According to r²SCAN, the hydrogen-containing 52.2° asymmetric Σ75 boundary with GB planes (3 -4 0) and (2 -11 10) in bcc molybdenum (lowest arrangement found, 1.34 solute atoms per nm²) (remark: not checked against measurements) has an E_seg relative to the most stable site in bulk Mo, averaged per solute atom (negative if bound) of -0.91 eV.